When NH2 adsorbed on Ge(100)-(2×1) with one SH and one H per dimer, all SH on the same side of the row (coverage 0.78 per nm², reacted: NH3 (with H from the surface, on Ge)) is calculated with rev-vdW-DF2//r2SCAN+rVV10 (remark: not checked against measurements; electrons probably enter the slab's conduction band, so it's sensitive to the cell and method; other products may be lower), the reactive adsorption energy from the gas (negative if exothermic) is -2.51 eV. We ran rev-vdW-DF2//r2SCAN+rVV10 on In(CH3)3/GaP(110) (clean surface) (coverage 0.80 per nm², reacted: split into InC2H6 (on P) and CH3 (on Ga), 1 In-C bond opened) (remark: the same calculation in r2SCAN+rVV10 missed its lab check; other products may be lower) and found that its reactive adsorption energy from the gas (negative if exothermic) is -1.71 eV. When F2 adsorbed on bare hexagonal La2O3(0001) (coverage 0.83 per nm², reacted: split into 2 × F (on La), 1 F-F bond opened) is calculated with RPBE-D3//r2SCAN+rVV10 (remark: not checked against measurements), the reactive adsorption energy from the gas (negative if exothermic) is -4.85 eV. We ran HSE06-D3//r2SCAN+rVV10 on amorphous Al2O3 with 7.2 F per nm², with adsorbed MoCl5 (coverage 0.90 per nm², reacted: split into MoCl4 (on Al and O) and Cl (on Al), 1 Mo-Cl bond opened) (remark: not checked against measurements; one small patch, and a learned potential made the glass; the surface is metastable, as it has a lower form; other products may be lower) and found that its reactive adsorption energy from the gas (negative if exothermic) is -1.92 eV. We ran rev-vdW-DF2//r2SCAN+rVV10 on O2 on amorphous Si3N4 with fluorine at 4.3 per nm² and NH at 4.3 per nm² (coverage 0.86 per nm², reacted: split into O (on N) and O (on Si), 1 O-O bond opened) (remark: not checked against measurements; one small patch, and a learned potential made the glass; the surface is metastable, as it has a lower form; other products may be lower) and found that its reactive adsorption energy from the gas (negative if exothermic) is -0.42 eV. When SiHCl3 on pristine cubic (bixbyite) In2O3(111) (coverage 0.56 per nm², reacted: split into SiHCl2 (on O) and Cl (on In), 1 Si-Cl bond opened) is calculated with ωB97M-V//r2SCAN+rVV10 (remark: not checked against measurements; other products may be lower), the reactive adsorption energy from the gas (negative if exothermic) is -3.35 eV. When Cl2 adsorbed on bare AlN(10-10) (coverage 1.08 per nm², reacted: split into Cl (on Al) and Cl (on N), 1 Cl-Cl bond opened) is calculated with RPBE-D3//r2SCAN+rVV10 (remark: not checked against measurements; other products may be lower), the reactive adsorption energy from the gas (negative if exothermic) is -3.41 eV. When SiMe3Cl adsorbed on bare 4H-SiC(11-20) (coverage 0.93 per nm², reacted: split into SiC2H6Cl (on C and Si) and CH3 (on Si), 1 Si-C bond opened) is calculated with rev-vdW-DF2//r2SCAN+rVV10 (remark: the same calculation in r2SCAN+rVV10 missed its lab check; other products may be lower), the reactive adsorption energy from the gas (negative if exothermic) is -2.96 eV. We ran r2SCAN+rVV10 on SiH2I2 on an otherwise clean Cu(100) surface (coverage 0.99 per nm², reacted: split into SiH2 (on Cu) and 2 × I (on Cu), 2 I-Si bonds opened) (remark: this method missed its lab check; other products may be lower) and found that its reactive adsorption energy from the gas (negative if exothermic) is -3.70 eV. When trisilylamine adsorbed on bare bixbyite Y2O3(111) (coverage 0.52 per nm², reacted: split into Si2NH6 (on Y) and SiH3 (on O), 1 Si-N bond opened) is calculated with rev-vdW-DF2//r2SCAN+rVV10 (remark: not checked against measurements; other products may be lower), the reactive adsorption energy from the gas (negative if exothermic) is -2.38 eV. When F2 adsorbed on GaN(0001), with NH2 on three in four of the top Ga atoms and NH3 on the rest (coverage 0.95 per nm², reacted: split into F (unbound) and F (on Ga), 1 F-F bond opened) is calculated with r2SCAN+rVV10 (remark: not checked against measurements; the slab has an unscreened polarization field; other products may be lower), the reactive adsorption energy from the gas (negative if exothermic) is -5.36 eV. When NO adsorbed on α-cristobalite SiO2(101) with 4.9 Si-CH3 per nm² (coverage 0.61 per nm², reacted: CH3NO (with CH3 from the surface, on Si)) is calculated with rev-vdW-DF2//r2SCAN+rVV10 (remark: not checked against measurements; other products may be lower), the reactive adsorption energy from the gas (negative if exothermic) is -0.77 eV.